According to DFT (r2SCAN), BaPdSn (P2$_1$/c, monoclinic) has a Ba 5p orbital occupancy per atom of 6.0, an occupied Ba 5p band centre relative to E$_F$ of -13.95 eV, a Pd 4d orbital occupancy per atom of 9.5, an occupied Pd 4d band centre relative to E$_F$ of -3.08 eV, a Sn 5s orbital occupancy per atom of 1.6 and an occupied Sn 5s band centre relative to E$_F$ of -7.28 eV.
According to r2SCAN+rVV10, Cs$_9$ScO$_4$ (I4/mcm, tetragonal) has a Cs 5p orbital occupancy per atom of 5.9, an occupied Cs 5p band centre relative to E$_F$ of -10.55 eV, a Sc 3d orbital occupancy per atom of 1.4, an occupied Sc 3d band centre relative to E$_F$ of -3.12 eV, an O 2p orbital occupancy per atom of 5.3 and an occupied O 2p band centre relative to E$_F$ of -2.87 eV.
At the r2SCAN+rVV10 level, C$_{16}$H$_{15}$ClN$_2$O$_6$ (P$\bar{1}$, triclinic) shows a C 2p orbital occupancy per atom of 2.7, a VBM-referenced center of mass of the occupied C 2p partial DOS of -5.11 eV, a H 1s orbital occupancy per atom of 0.7, a VBM-referenced center of mass of the occupied H 1s partial DOS of -5.95 eV, an O 2p orbital occupancy per atom of 4.5 and a VBM-referenced center of mass of the occupied O 2p partial DOS of -4.07 eV.
At the r2SCAN+rVV10 level, C$_5$H$_9$NO$_2$PbS (P2$_1$, monoclinic) shows a N 2p orbital occupancy per atom of 3.9, a VBM-referenced center of mass of the occupied N 2p partial DOS of -5.62 eV, a H 1s orbital occupancy per atom of 0.6, a VBM-referenced center of mass of the occupied H 1s partial DOS of -5.35 eV, a Pb 6s orbital occupancy per atom of 1.9 and a VBM-referenced center of mass of the occupied Pb 6s partial DOS of -6.29 eV.
According to DFT (r2SCAN), NbIrP (Pnma, orthorhombic) has a Nb 4d orbital occupancy per atom of 4.4, an occupied Nb 4d band centre relative to E$_F$ of -3.14 eV, an Ir 5d orbital occupancy per atom of 7.9, an occupied Ir 5d band centre relative to E$_F$ of -4.19 eV, a P 3p orbital occupancy per atom of 3.5 and an occupied P 3p band centre relative to E$_F$ of -6.13 eV.
According to r2SCAN+rVV10, CoOs(NH$_3$)$_6$(SCN)$_6$ (P$\bar{1}$, triclinic) has a Co 3d orbital occupancy per atom of 7.4, a VBM-referenced center of mass of the occupied Co 3d partial DOS of -2.11 eV, an Os 5d orbital occupancy per atom of 6.7, a VBM-referenced center of mass of the occupied Os 5d partial DOS of -2.40 eV, a C 2p orbital occupancy per atom of 2.2 and a VBM-referenced center of mass of the occupied C 2p partial DOS of -4.88 eV.
According to r2SCAN+U, NiGa$_2$TeO$_6$ (C2/c, monoclinic) has a Te 5s orbital occupancy per atom of 1.5, a VBM-referenced center of mass of the occupied Te 5s partial DOS of -8.65 eV, a Te 5p orbital occupancy per atom of 1.8, a VBM-referenced center of mass of the occupied Te 5p partial DOS of -5.04 eV, an O 2p orbital occupancy per atom of 5.0 and a VBM-referenced center of mass of the occupied O 2p partial DOS of -3.34 eV.
According to r2SCAN+rVV10, CaY4Te5 (I4/m) has an Y 4d orbital occupancy per atom of 2.3, a Te 5s orbital occupancy per atom of 1.7, an occupied Te 5s band centre relative to E$_F$ of -12.92 eV, a Te 5p orbital occupancy per atom of 4.7 and an occupied Te 5p band centre relative to E$_F$ of -4.58 eV.
At the r2SCAN+rVV10 level, Ba$_5$Bi$_2$AsO (Cmc2$_1$, orthorhombic) shows an As 4s orbital occupancy per atom of 1.8, an occupied As 4s band centre relative to E$_F$ of -8.62 eV, an As 4p orbital occupancy per atom of 4.8, an occupied As 4p band centre relative to E$_F$ of -0.65 eV, an O 2p orbital occupancy per atom of 5.3 and an occupied O 2p band centre relative to E$_F$ of -2.62 eV.
According to DFT (r2SCAN), NaTl2AsO4 (P21/m) has an As 4p orbital occupancy per atom of 1.2, a VBM-referenced center of mass of the occupied As 4p partial DOS of -4.75 eV, an O 2p orbital occupancy per atom of 5.0 and a VBM-referenced center of mass of the occupied O 2p partial DOS of -2.43 eV.
According to r2SCAN+rVV10, C$_{18}$H$_{12}$FeN$_5$O$_3$ (P2$_1$, monoclinic) has a N 2p orbital occupancy per atom of 3.4, a VBM-referenced center of mass of the occupied N 2p partial DOS of -5.68 eV, a H 1s orbital occupancy per atom of 0.6 and a VBM-referenced center of mass of the occupied H 1s partial DOS of -6.50 eV.
According to DFT (r2SCAN), LaMgAgAl (F$\bar{4}$3m, cubic) has an Al 3p orbital occupancy per atom of 2.5 and an occupied Al 3p band centre relative to E$_F$ of -1.77 eV.
According to DFT (r2SCAN), TaNi$_9$Ge$_2$ (P4/mmm, tetragonal) has a Ta 5d orbital occupancy per atom of 4.1, an occupied Ta 5d band centre relative to E$_F$ of -4.01 eV, a Ni 3d orbital occupancy per atom of 8.9, an occupied Ni 3d band centre relative to E$_F$ of -2.38 eV, a Ge 4s orbital occupancy per atom of 1.5 and an occupied Ge 4s band centre relative to E$_F$ of -10.11 eV.
According to r2SCAN+U, the indium uranium bromide In₃UBr₇ (P1) has a Br 4p orbital occupancy per atom of 5.3 and a VBM-referenced center of mass of the occupied Br 4p partial DOS of -2.36 eV.
According to DFT (r2SCAN), CaAl$_2$TeO$_6$ (C2/c, monoclinic) has an Al 3p orbital occupancy per atom of 0.7, a VBM-referenced center of mass of the occupied Al 3p partial DOS of -3.43 eV, a Te 5s orbital occupancy per atom of 1.4, a VBM-referenced center of mass of the occupied Te 5s partial DOS of -8.31 eV, a Te 5p orbital occupancy per atom of 1.8 and a VBM-referenced center of mass of the occupied Te 5p partial DOS of -4.75 eV.
According to DFT (r2SCAN), Ag$_3$Ga$_2$Al$_2$ (C2/m, monoclinic) has an Al 3p orbital occupancy per atom of 2.2 and an occupied Al 3p band centre relative to E$_F$ of -3.74 eV.
At the DFT (r2SCAN) level, Sc4Mg3Fe (P4/mmm) shows a Sc 3d orbital occupancy per atom of 2.0, an occupied Sc 3d band centre relative to E$_F$ of -1.13 eV, a Fe 3d orbital occupancy per atom of 6.9 and an occupied Fe 3d band centre relative to E$_F$ of -1.80 eV.
At the DFT (r2SCAN) level, Co$_3$PdPt$_4$ (Cmmm, orthorhombic) shows a Co 3d orbital occupancy per atom of 7.6, an occupied Co 3d band centre relative to E$_F$ of -2.69 eV, a Pd 4d orbital occupancy per atom of 9.3, an occupied Pd 4d band centre relative to E$_F$ of -3.21 eV, a Pt 5d orbital occupancy per atom of 9.0 and an occupied Pt 5d band centre relative to E$_F$ of -3.54 eV.
According to r2SCAN+rVV10, La$_4$PtN$_2$Te$_2$ (C2/m, monoclinic) has a N 2p orbital occupancy per atom of 3.8, a VBM-referenced center of mass of the occupied N 2p partial DOS of -1.21 eV, a Te 5s orbital occupancy per atom of 1.7, a VBM-referenced center of mass of the occupied Te 5s partial DOS of -9.94 eV, a Te 5p orbital occupancy per atom of 4.6 and a VBM-referenced center of mass of the occupied Te 5p partial DOS of -1.52 eV.
According to DFT (r2SCAN), CaCu$_2$S$_2$ (Pnma, orthorhombic) has a Cu 3d orbital occupancy per atom of 9.8, a VBM-referenced center of mass of the occupied Cu 3d partial DOS of -2.61 eV, a S 3p orbital occupancy per atom of 5.2 and a VBM-referenced center of mass of the occupied S 3p partial DOS of -4.35 eV.
According to r2SCAN+rVV10, HfGeTe (P4/nmm, tetragonal) has a Te 5p orbital occupancy per atom of 4.4 and an occupied Te 5p band centre relative to E$_F$ of -3.28 eV.
At the r2SCAN+rVV10 level, C$_{12}$H$_{13}$Fe$_2$NO$_6$S$_2$ (P$\bar{1}$, triclinic) shows a C 2p orbital occupancy per atom of 2.6, a VBM-referenced center of mass of the occupied C 2p partial DOS of -5.37 eV, an O 2p orbital occupancy per atom of 4.4, a VBM-referenced center of mass of the occupied O 2p partial DOS of -6.43 eV, a S 3p orbital occupancy per atom of 4.2 and a VBM-referenced center of mass of the occupied S 3p partial DOS of -2.95 eV.
At the DFT (r2SCAN) level, ZrIn$_3$ (Pm$\bar{3}$m, cubic) shows a Zr 4d orbital occupancy per atom of 3.2, an occupied Zr 4d band centre relative to E$_F$ of -2.36 eV, an In 5s orbital occupancy per atom of 1.1, an occupied In 5s band centre relative to E$_F$ of -6.10 eV, an In 5p orbital occupancy per atom of 2.0 and an occupied In 5p band centre relative to E$_F$ of -3.94 eV.
At the DFT (r2SCAN) level, Eu$_3$GdV$_4$O$_{16}$ (C222, orthorhombic) shows a Gd 4f orbital occupancy per atom of 7.1, a VBM-referenced center of mass of the occupied Gd 4f partial DOS of -2.12 eV, a V 3d orbital occupancy per atom of 2.9, a VBM-referenced center of mass of the occupied V 3d partial DOS of -3.14 eV, an O 2p orbital occupancy per atom of 4.8 and a VBM-referenced center of mass of the occupied O 2p partial DOS of -2.09 eV.
At the DFT (r2SCAN) level, Hf$_4$MnPd$_{15}$ (P4/mmm, tetragonal) shows a Hf 5d orbital occupancy per atom of 2.7, an occupied Hf 5d band centre relative to E$_F$ of -3.40 eV, a Mn 3d orbital occupancy per atom of 5.4, an occupied Mn 3d band centre relative to E$_F$ of -2.99 eV, a Pd 4d orbital occupancy per atom of 9.3 and an occupied Pd 4d band centre relative to E$_F$ of -3.22 eV.
At the DFT (r2SCAN) level, La$_2$Mg$_4$CoRh (Amm2, orthorhombic) shows a La 5d orbital occupancy per atom of 2.8, an occupied La 5d band centre relative to E$_F$ of -1.82 eV, a La 4f orbital occupancy per atom of 0.2, an occupied La 4f band centre relative to E$_F$ of -1.33 eV, a Co 3d orbital occupancy per atom of 7.9 and an occupied Co 3d band centre relative to E$_F$ of -2.12 eV.
At the r2SCAN+rVV10 level, C$_{19}$H$_{24}$N$_4$O$_2$ (P1, triclinic) shows a N 2p orbital occupancy per atom of 3.7 and a VBM-referenced center of mass of the occupied N 2p partial DOS of -5.02 eV.
According to DFT (r2SCAN), LaCoRhAs$_2$ (P4/nmm, tetragonal) has a Rh 4d orbital occupancy per atom of 8.3, an occupied Rh 4d band centre relative to E$_F$ of -2.97 eV, an As 4s orbital occupancy per atom of 1.5, an occupied As 4s band centre relative to E$_F$ of -11.75 eV, an As 4p orbital occupancy per atom of 3.5 and an occupied As 4p band centre relative to E$_F$ of -4.11 eV.
According to DFT (r2SCAN), Gd$_2$YMg$_3$Pd$_2$Au (Amm2, orthorhombic) has a Pd 4d orbital occupancy per atom of 9.4, an occupied Pd 4d band centre relative to E$_F$ of -3.40 eV, an Au 5d orbital occupancy per atom of 9.7 and an occupied Au 5d band centre relative to E$_F$ of -5.35 eV.
At the DFT (r2SCAN) level, MoNi$_6$Au (P4/mmm, tetragonal) shows a Mo 4d orbital occupancy per atom of 5.3, an occupied Mo 4d band centre relative to E$_F$ of -3.69 eV, a Ni 3d orbital occupancy per atom of 8.8, an occupied Ni 3d band centre relative to E$_F$ of -1.96 eV, an Au 5d orbital occupancy per atom of 9.7 and an occupied Au 5d band centre relative to E$_F$ of -5.16 eV.
At the r2SCAN+U level, Sr$_2$La$_2$CuMnO$_8$ (C2/m, monoclinic) shows a Mn 3d orbital occupancy per atom of 4.8, a VBM-referenced center of mass of the occupied Mn 3d partial DOS of -4.75 eV, an O 2p orbital occupancy per atom of 5.0 and a VBM-referenced center of mass of the occupied O 2p partial DOS of -2.68 eV.
According to r2SCAN+rVV10, LiSbBr4 (P2/m) has a Sb 5s orbital occupancy per atom of 2.0, a VBM-referenced center of mass of the occupied Sb 5s partial DOS of -7.82 eV, a Sb 5p orbital occupancy per atom of 2.1, a Br 4p orbital occupancy per atom of 5.4 and a VBM-referenced center of mass of the occupied Br 4p partial DOS of -2.24 eV.